With GGA-PBEsol, we obtain for In$_4$Sb$_3$Se (Pmm2, orthorhombic) a V/N of 27.0 Å³/atom. With GLLB-SC, we obtain for β-Ga$_2$O$_3$ (C2/m, monoclinic) (-1.6% strain applied along the [100] axis) a computed lowest direct bandgap of 4.602 eV. In the lab, unstrained Ga2O3 (β, C2/m) shows a smallest direct gap of 4.9 eV (ARPES). With LDA, we obtain for NaPt$_2$S$_3$ (R-3m, rhombohedral) a V/N of 19.5 Å³/atom. With rVV10, we obtain for Nb$_2$O$_5$ (P2$_1$/m, monoclinic) an E$_f$ of -2.80 eV atom⁻¹. Measurements on Nb2O5 (phase not stated) find a formation enthalpy of -462.96 kcal/mol (298 K). Calculations on NbPt$_3$ (Pm-3m, cubic) (under biaxial strain of +1% in the (001) plane, other dimensions fixed) with CHGNet 0.3.0 (machine-learned potential) yield an E$_{strained}$ − E$_{unstrained}$ of 4.537 meV/atom and an average in-plane normal stress (+ tensile, − compressive) of 4.885 GPa. With MS-B86bl, we obtain for VPbO$_2$ (R-3m, rhombohedral) (+1% strain applied along the [1-100] axis) a magnetic moment per atom of 0.45 μ_B/atom. Calculations on Pb2MgSnS4 (Pmm2) with PET-MAD-S 1.6 (machine-learned potential) yield a lowest Γ-point phonon frequency excluding acoustic modes (imaginary reported as negative) of -94.84 cm⁻¹. With DD-RSH-CAM, we obtain for Na$_2$LiAg$_3$C$_6$ (R32, rhombohedral) (uniaxial ε_[11-20] = +2.25%, ε$_⊥$ = 0) a computed lowest direct bandgap of 4.836 eV. With PET-OMat-S (machine-learned potential), we obtain for Na2LiIrBr6 (P-3m1) a V/N of 31.1 Å³/atom. With GAM, we obtain for In$_6$P$_3$SbAs$_2$ (C2/m, monoclinic) an E$_f$ of 0.32 eV atom⁻¹. Calculations on B2PAs (P-4m2) (+3% shear strain between [100] and [001]) with GLLB-SC yield a computed E$_{gap}$ of 1.35 eV. With GGA-PBEsol, we obtain for In$_2$SSe$_2$ (Cm, monoclinic) (remark: doubtful) an average electronic part of the relative permittivity of 7.799 and a polarization-averaged long-wavelength refractive index of 2.793.